Simulation summary

CuSO3 (space group No. 12), neutral native copper interstitial, 30-atom cell / r2SCAN+D3(BJ) (remark: doubtful: the moment doesn't fit the electron count, so bands are partly filled on this k-mesh) / net spin magnetic moment per cell: 0.816 Bohr magnetons / largest atomic spin magnetic moment: 0.543 Bohr magnetons
ZrMoO5 (space group No. 15), oxygen-site hydrogen (site 2 of 3), 1 in 20 / r2SCAN / net spin magnetic moment per cell: 1 Bohr magnetons
As2Se3 (space group C2/m), W substituting for As (3-fold site), 1 in 12 / rVV10 (remark: doubtful) / net spin magnetic moment per cell: 0.130 Bohr magnetons / largest atomic spin magnetic moment: 0.028 Bohr magnetons
CsMnTe2 (space group No. 2), manganese-site cadmium, 1 in 8 / r2SCAN+rVV10 (remark: doubtful: the moment doesn't fit the electron count, so bands are partly filled on this k-mesh) / net spin magnetic moment per cell: 3.833 Bohr magnetons / largest atomic spin magnetic moment: 4.102 Bohr magnetons
Ag2CO3 (space group No. 174), carbon-site boron (site 1 of 3), 1 in 6 / r2SCAN+D3(BJ)-ATM (remark: doubtful: the moment doesn't fit the electron count, so bands are partly filled on this k-mesh) / net spin magnetic moment per cell: 0.778 Bohr magnetons / largest atomic spin magnetic moment: 0.052 Bohr magnetons
NaHF2 (space group R-3m), Cd substituting for Na, 1 in 8 / r2SCAN / net spin magnetic moment per cell: 1 Bohr magnetons / largest atomic spin magnetic moment: 0.377 Bohr magnetons
Mg6ZrO8 (space group No. 225), oxygen-site phosphorus (5-fold site), 1 in 32 / rMS-RPBEl / net spin magnetic moment per cell: 0.998 Bohr magnetons / largest atomic spin magnetic moment: 0.354 Bohr magnetons
YHBrI, neutral Br vacancy in a sheet, 36-atom cell / LDA / net spin magnetic moment per cell: 1 Bohr magnetons